Computed values

Calculations on a (001) film of Ni4ZnO5 (about 7 Å thick ({110} on the underlying cubic axes), with Co for the outermost Ni) with GGA-PBEsol yield a density of states within about 0.2 eV of the Fermi energy of 1.018 states/eV per atom, a spin polarization ratio near the Fermi energy of -64.42 % and a max. atomic spin moment ms of 2.271 μ_B.